{"compound": "K₂Cu₂NiO₄", "space_group": "#12", "method": "DFT-r2SCAN", "formation energy from the elements [eV atom⁻¹]": -1.10}
{"compound": "BeV₂O₆", "space_group": "#5", "method": "DFT-r2SCAN", "formation energy from the elements [eV atom⁻¹]": -2.56}
{"compound": "MoNi", "space_group": "P21/m", "method": "DFT-r2SCAN", "formation energy from the elements [eV atom⁻¹]": 0.01}
{"compound": "KNiF4", "space_group": "P21/c", "method": "r2SCAN+rVV10", "formation energy from the elements [eV atom⁻¹]": -2.44}
{"compound": "Rb₂LiCuCl₄", "space_group": "#70", "method": "DFT-PBE", "formation energy from the elements [eV atom⁻¹]": -1.56}
{"compound": "LiMnCr2O6", "space_group": "R3", "method": "DFT-r2SCAN", "formation energy from the elements [eV atom⁻¹]": -2.21}
{"compound": "Hf5Ni12", "space_group": "I-4m2", "method": "DFT-r2SCAN", "formation energy from the elements [eV atom⁻¹]": -0.36}
{"compound": "Pd₂Au₇In₃", "space_group": "#123", "method": "DFT-r2SCAN", "formation energy from the elements [eV atom⁻¹]": -0.26}
{"compound": "KYb(CO₃)₂", "space_group": "#15", "method": "DFT-r2SCAN", "formation energy from the elements [eV atom⁻¹]": -2.20}
{"compound": "CaO₂", "space_group": "#64", "system": "spin polarization neglected", "experiment": "CaO2 (I4/mmm): formation enthalpy -157.5 kcal/mol", "method": "DFT-r2SCAN", "formation energy from the elements [eV atom⁻¹]": -2.13}
{"compound": "Rh₂CuSi", "space_group": "#62", "method": "DFT-r2SCAN", "formation energy from the elements [eV atom⁻¹]": -0.47}
{"compound": "Ta₃Co₂PtSn₃", "space_group": "#44", "method": "DFT-r2SCAN", "formation energy from the elements [eV atom⁻¹]": -0.26}